{"compound": "Nb", "system": "-2% (001) biaxial strain", "method": "MS2", "N(E) within ~0.2 eV of EF [states/eV per atom]": 1.526, "average Fermi velocity [10⁵ m/s]": 5.507}
{"compound": "CdCo3Ge2", "space_group": "P6/mmm, #191", "method": "HSE03", "N(E) within ~0.2 eV of EF [states/eV per atom]": 0.308, "maximum site-projected spin moment [μ_B]": 1.668}
{"compound": "MgRh5", "space_group": "R32, #155", "method": "HSE06", "N(E) within ~0.2 eV of EF [states/eV per atom]": 0.916}
{"compound": "Ni2PdZn3", "space_group": "P4/mmm", "method": "PBEsol", "N(E) within ~0.2 eV of EF [states/eV per atom]": 0.430, "ħω_p (directional average) [eV]": 5.947, "Drude ħω_p (ab-plane component) [eV]": 6.489, "Drude plasma energy ħω_p along the c axis [eV]": 4.678, "orientation-averaged ρλ product [10⁻¹⁶ Ω m²]": 9.558, "basal-plane resistivity scaling figure of merit (ρ0λ) [10⁻¹⁶ Ω m²]": 7.772}
{"compound": "TiMo3", "space_group": "Fm-3m, #225", "method": "HSE06", "N(E) within ~0.2 eV of EF [states/eV per atom]": 0.709, "average Fermi velocity [10⁵ m/s]": 6.359}
{"compound": "La2PdCuGe2", "space_group": "P-6m2, #187", "method": "SOGGA", "N(E) within ~0.2 eV of EF [states/eV per atom]": 0.679}
{"compound": "ZnScSe2", "space_group": "P4/mmm, #123", "method": "HISS", "N(E) within ~0.2 eV of EF [states/eV per atom]": 0.312, "average Fermi velocity [10⁵ m/s]": 8.080}
{"compound": "TiPdNiSn", "space_group": "F-43m, #216", "method": "r²SCAN+rVV10", "N(E) within ~0.2 eV of EF [states/eV per atom]": 0.598, "average Fermi velocity [10⁵ m/s]": 3.545}
{"compound": "TaMo", "space_group": "C2/m", "method": "r2SCAN", "N(E) within ~0.2 eV of EF [states/eV per atom]": 0.622, "ħω_p (directional average) [eV]": 6.256, "orientation-averaged ρλ product [10⁻¹⁶ Ω m²]": 8.729}
{"compound": "TiP4", "space_group": "C2/m", "method": "LDA", "N(E) within ~0.2 eV of EF [states/eV per atom]": 0.442, "ħω_p (directional average) [eV]": 3.799, "orientation-averaged ρλ product [10⁻¹⁶ Ω m²]": 16.73}
{"compound": "Ti5Pb", "space_group": "Cmmm, #65", "method": "r2SCAN", "N(E) within ~0.2 eV of EF [states/eV per atom]": 1.129}
{"compound": "Ca6PtAg", "space_group": "Amm2, #38", "system": "+2.25% [010] uniaxial strain", "method": "r²SCAN+SOC", "N(E) within ~0.2 eV of EF [states/eV per atom]": 0.678, "E(ε) − E(0) [meV per atom]": 1.270, "uniaxial stress (tension positive) [GPa]": 0.599}